Simulation summary

Formula & Case & Theory & Remark & Result \\
\hline
bare α-quartz SiO2(0001), closed by siloxane bridges & reaction Hf(NEtMe)4 → Hf(NEtMe)3* + NEtMe* (dissociative adsorption), surface cell area 1.44 nm² & ωB97M-V//r2SCAN+rVV10 & not checked against measurements; may be largely strain & energy change on going from the separated reactants to the product 2.18 eV \\
bond-breaking step that turns adsorbed CoH(PF₂)(PF₃)₂ into adsorbed Co(PF₂)(PF₃)₂ plus hydrogen adatom on Al/Co-terminated CoAl(110) & - & RPBE//rev-vdW-DF2 & this method puts whole depositions too far uphill; the program warned about an electronic state & surface reaction energy ΔE, each adsorbate in its own cell -0.20 eV \\